Computed values

Q: What does HSE12s give for Na2PbI4 [Cmmm, orthorhombic]?
A: The incompressibility is 10 GPa.

Q: What does rVV10 give for Mg2SeI2 [P-3m1, trigonal]?
A: The incompressibility is 27 GPa.

Q: What does PET-OMAD-S (machine-learned potential) give for HfZr3V3N7 [R3m, rhombohedral]?
A: The incompressibility is 257 GPa.

Q: What does PET-MAD-S 1.6 (machine-learned potential) give for ScAu8Ag2 [C2/m, monoclinic]?
A: The incompressibility is 107 GPa.